When Tl2WCl6 (space group Fm-3m) is calculated with PET-OMat-S (machine-learned potential), the volume is 29 Å3/atom.
When Si3GeS4 (space group Cm) is calculated with r2SCAN+D3(BJ), the volume is 23 Å3/atom.